Simulation summary

Ru3Ir5 [No. 119] | r2SCAN | real part of the dielectric function at 633 nm: -25 | imaginary part of the dielectric function at 633 nm: 43
ZrCu6Al6 [No. 71] | r2SCAN | width of the photon-energy range with hyperbolic dispersion: 0.00 eV | interband ε2 averaged over 800–2500 nm: 34